Calculated properties

PtF6 + Zn → PtF5 + ZnF reaction with all species adsorbed on Pt(111) / optB88-vdW//rev-vdW-DF2 (remark: the same calculation in rev-vdW-DF2 missed its lab check; a lower minimum lies just before the saddle; no saddle was found on the path; the top lies below the separated reactants or products) / energy of the proposed path's top above the separately adsorbed reactants -0.30 eV